Computed values

crystal & system & functional & remark & result \\
\hline
amorphous Y2Si2O7 & one Ne atom, at one cell's bottleneck, in a ring of 2 Y, 2 Si and 4 O atoms, centred 1.53 Å from the nearest atom of the undisturbed glass, closest contact Ne to O 2.32 Å, at the transition state & r2SCAN+rVV10 & a learned potential made the glass; bonds of the glass change & Bader charge of Ne -0.05 e; largest displacement of an atom of the glass 1.00 Å; strain energy of the glass 0.95 eV \\
α-cristobalite SiO2(101) with 4.9 OCH3 per nm² & surface O atom (bonded to Si, and to B of the adsorbate; 1.2 Å below the adsorbate-free surface's top heavy atom) beside reacted BCl3 (split into BCl2 (on O) and CH3Cl (with CH3 from the slab, with no bond to the surface)), coverage 0.61 per nm² & r2SCAN+rVV10 & other products may be lower & bond length O-Si 1.63 Å; bond length O-B (to the adsorbate) 1.33 Å \\
niobium at the Σ5 (210)[001] symmetric tilt grain boundary in fcc copper & substituting for Cu 1.7 Å from the boundary plane, one solute atom per 0.86 nm² & DFT-r2SCAN & this method missed its lab check & segregation energy from a substitutional site in bulk Cu (negative if bound) -0.67 eV \\
zinc at the symmetric [$\bar{1}$11] tilt boundary Σ13 (431) of bcc molybdenum & substituting for Mo, 0.99 solute atoms per nm² & PBEsol + Landauer transport & the same calculation in r2SCAN missed its lab check on pure metals' clean boundaries; may not be converged & specific resistance added to the clean boundary's 0.070 fΩ m²; specific resistance 0.841 fΩ m²; mean electron reflection probability 50.8 %; Landauer conductance per area 0.6044 ×10¹⁵ S/m² \\